reaction PhMe* + O* → cyclo[C(CH2)CHCHCHCHCH]* + OH* on Mo(110) by harmonic transition-state theory on r2SCAN+rVV10//rev-vdW-DF2 (remark: the same calculation in rev-vdW-DF2 missed its lab check on barriers) → base-10 logarithm of the per-site forward rate constant in s⁻¹ at 200 °C and unit coverages 1.0, base-10 logarithm of the per-site forward rate constant in s⁻¹ at 300 °C and unit coverages 3.0, base-10 logarithm of the per-site forward rate constant in s⁻¹ at 400 °C and unit coverages 4.4, log10(k_rev/s⁻¹) at 300 °C, per site at unit coverages 5.2
quartz (SiO₂) (space group P3₂21, #154), (Ge_Si + P_Si) complex, charge 0, spin 1/2, about C1 symmetry, nucleus: P with 4 O at 1.49 to 1.55 Å, part of the defect, 3.17 Å from the atom with the most spin by DFT-HSE06 (remark: this charge is never the stable one; the isotropic part lacks core polarization) → ³¹P HFC Axx (principal value of smallest magnitude) 2.25 MHz, intermediate-magnitude principal value of the ³¹P hyperfine tensor 3.97 MHz, ³¹P HFC Azz (principal value of largest magnitude) 18.2 MHz
monoclinic ZnGaInO₄ (space group P2/m, #10), (Sn_Ga + V_Ga) complex, Ga and Zn ordered in rows, charge -1, spin 1/2, about C1 symmetry, nucleus: In with 6 O at 2.09 to 2.25 Å, 4.81 Å from the atom with the most spin by DD-PBE0 on HSE06 geometries (remark: this charge is never the stable one) → NQCC of ¹¹⁵In 198 MHz, Voronoi spin population of the atom 0.000 electrons
Si₃N₄ (amorphous, 4.3 NH₂ + 4.3 NH per nm²), C atom (bonded to 3 H and Al; one of 3 alike) of intact adsorbed AlMe3, θ = 0.86 nm⁻² by PBEsol ΔSCF on r2SCAN+rVV10 geometries (remark: not checked against measurements; one small patch, and a learned potential made the glass; the surface is metastable, as it has a lower form) → C 1s binding energy shift relative to C bonded to 3 H and Al in gas-phase trimethylaluminum -2.47 eV